DFT results

r²SCAN predicts that Cr diffusion via vacancies in NbC [Fm-3m, no. 225] (on Nb's site, paired with a vacancy of Nb) has a net Bader charge of the Cr atom in the transition state of 1.26 e, a magnetic moment of Cr at the transition state of 1.84 μB, a relaxation volume at the saddle point of 1.1 Å^3, a nearest chromium-carbon distance at the transition state of 2.01 Å and a nearest chromium-niobium distance at the transition state of 2.61 Å.
r²SCAN predicts that interstitial Cr in Ta4N5 [I4/m] has a net Bader charge of chromium of 1.49 e, a magnetic moment on the Cr atom of 2.23 μB, a V_rel of 3.9 Å^3 and a nearest Cr–N separation of 2.10 Å.
r²SCAN gives a Cr_Mo center in Mo2C [Pbcn, no. 60] a net Bader charge of chromium of 0.92 e, a magnetic moment on the Cr atom of 2.14 μB, a V_rel of -2.4 Å^3 and a nearest Cr–C separation of 2.05 Å.